crystal & symmetry & case & method & remark & result \\
\hline
Mo$_3$Sn & Pm$\bar{3}$n & on the lattice of Nb3Sn & DFT-r2SCAN & - & mean distance to the nearest neighbour 2.730 Å; mean distance from the Mo site to its 14 nearest neighbours 3.082 Å \\
titanium orthosilicate & C2 & +1.5% biaxial strain in the (100) plane & DFT-PBE & doubtful & electron effective mass 2.16 m_e \\
ReSTe & P$\bar{6}$m2 & - & DFT (LDA) & doubtful: it includes the strain energy of another functional's geometry & formation energy -0.10 eV/atom \\
W2SSe2Te & Cm & - & rev-vdW-DF2 & - & formation energy -0.50 eV/atom \\